{"formula": "Al(CH3)Cl2* → Al(CH3)Cl* + Cl* on the Al-terminated NiAl(100) surface", "xc": "r²SCAN+rVV10//rev-vdW-DF2", "remark": "this method puts whole depositions too far uphill", "reaction energy with each species adsorbed separately [eV]": 0.05}
{"formula": "the reaction Zr(CH3C(CH2)CH3)CpCl2* → ZrCpCl2* + CH3C(CH2)CH3* on Al-terminated D023-ZrAl3(110)", "xc": "optB88-vdW//rev-vdW-DF2", "remark": "this method puts whole depositions too far uphill; a bond is so stretched that an adsorbate may be little more than its pieces", "reaction energy with each species adsorbed separately [eV]": -0.92}
{"formula": "Si40O70 model of amorphous SiOₓ with x = 1.75", "case": "reaction Si-O + HBr → Si-Br + H-O of one molecule with one Si-O bond, scissile bond of 1.64 Å chosen to give a low-energy product, attacked Si center 4-fold coordinated by O, departing O 2-fold by Si with a bond angle of 128°", "xc": "r²SCAN+rVV10", "remark": "this method missed its lab check on reaction energies; the glass is a bond-switching model", "net reaction energy E_rxn (reference: molecule in vacuum and empty glass matrix, negative values favorable) [eV]": -0.45}
{"formula": "amorphous SiOCN with 11% H (modelled as Si40O40N18C10H14)", "case": "reaction Si-O + CH3OH → Si-OCH3 + H-O of one molecule with one Si-O bond, lowest found in a search over such bonds", "xc": "PBE0-D3(BJ) on r²SCAN+rVV10 geometries", "remark": "the same calculation in r2SCAN+rVV10 missed its lab check on reaction energies; the glass is a bond-switching model", "net reaction energy E_rxn (reference: molecule in vacuum and empty glass matrix, negative values favorable) [eV]": -0.98}
{"formula": "reaction Ti(NH2)Cp2* → TiCp2* + NH2* on N/Ti-terminated TiN(100)", "xc": "rev-vdW-DF2", "remark": "this method puts whole depositions too far uphill", "reaction energy with each species adsorbed separately [eV]": 1.34}
{"formula": "dissociation of adsorbed CN into C and N adatoms on Ir(111) at an initial N coverage of 5.8 nm⁻²", "case": "slab area 1.03 × 10⁻¹⁴ cm² per cell", "xc": "RPBE//rev-vdW-DF2", "remark": "not checked against measurements", "reaction energy with each species adsorbed separately [eV]": 1.50}
{"formula": "surface reaction CH3OH(ad) → CH2OH(ad) + H(ad) on ethylbenzene-modified Mo(321) (1.2 molecules nm⁻²)", "case": "1.67 nm² cell, PhEt: ethylbenzene", "xc": "RPBE//rev-vdW-DF2", "remark": "not checked against measurements", "reaction energy with each species adsorbed separately [eV]": -0.59}
{"formula": "Ru(C2H5)F4(ads) → RuF4(ads) + C2H5(ads) on mixed-terminated (Al/Ru) RuAl(110)", "xc": "RPBE//rev-vdW-DF2", "remark": "this method puts whole depositions too far uphill", "reaction energy with each species adsorbed separately [eV]": -0.12}
{"formula": "cyclo[CCH2CH2CHCHCH2CH2CH]_ad + O_ad → cyclo[CCH2CH2CHCHCH2CHCH]_ad + OH_ad on the (100) surface of Rh", "xc": "rev-vdW-DF2", "remark": "not checked against measurements", "reaction energy with each species adsorbed separately [eV]": -0.62}
{"formula": "SnF4(001) surface", "case": "ligand transfer F* + BCl3 → Cl* + BFCl2, which hands Cl to a top Sn atom (originally bonded to 6 F; already with 2 Cl in place of as many F), periodic surface cell, 1.65 nm² in area", "xc": "r²SCAN+rVV10", "remark": "not checked against measurements; the product has a lower form", "reaction energy from the separated reactants to the separated products [eV]": 0.24}
{"formula": "the reaction SiI2N(C(CH3)(NCH(CH3)2))(CH(CH3)2)* → iPr-amd* + SiI2* on Ni/Si-terminated NiSi(010) (axes b < a < c)", "case": "iPr-amd: N,N'-diisopropylacetamidinate", "xc": "RPBE//rev-vdW-DF2", "remark": "not checked against measurements; may include a sideways shift of the top layer, which this method favours", "reaction energy with each species adsorbed separately [eV]": -1.31}
{"formula": "reaction of adsorbed HF with adsorbed O to form adsorbed OH and adsorbed F on platinum (111)", "xc": "optB88-vdW//rev-vdW-DF2", "remark": "not checked against measurements", "reaction energy with each species adsorbed separately [eV]": 0.49}